Q: What does PBEsol+DMFT give for Cs2VI5Br in I4mm?
A: The largest persistent d-electron local moment in the paramagnet is 1.234 μB, the maximum equal-time d-shell moment is 1.851 μB and the mass enhancement factor is 3.446.

Task: estimate the HSE result for LuRu₂GeC in Cmcm, orthorhombic.
Answer: electronic DOS in a window of about ±0.2 eV centered on the Fermi energy 0.369 states/eV per atom

Q: What does RPA@PBEsol give for FeCoAl in I4mm, tetragonal (remark: doubtful: it includes the strain energy of another functional's geometry)?
A: The heat of formation is -0.22 eV/atom.

Task: estimate the r²SCAN result for RbMgBiCl₆ in P312, trigonal (under 3 GPa pressure).
Answer: median energy of optical transitions 9.179 eV

Q: What does HSE give for Pt₆Ag₂Zn in Fmmm, orthorhombic (biaxial ε∥ = +3.6%, (001) plane)?
A: The electronic DOS in a window of about ±0.2 eV centered on the Fermi energy is 0.594 states/eV per atom, the strain energy is 26.47 meV per atom and the mean in-plane stress (negative in compression) is 6.453 GPa.

Q: What does PBEsol+SOC give for WV₃S₄Te₄ in P6̄m2, hexagonal?
A: The electronic DOS in a window of about ±0.4 eV centered on the Fermi energy is 0.585 states/eV per atom, the highest spin moment of any atom is 0.747 μB and the largest orbital moment magnitude on any atom is 0.018 μB.

Q: What does DFT-LDA give for Hf₃VS₈ in R3̄m, rhombohedral (remark: doubtful)?
A: The electronic DOS in a window of about ±0.4 eV centered on the Fermi energy is 0.354 states/eV per atom and the highest spin moment of any atom is 0.921 μB.

Task: estimate the r²SCAN result for CeCoNiP2 in P4/nmm.
Answer: computed band-gap energy 0.00 eV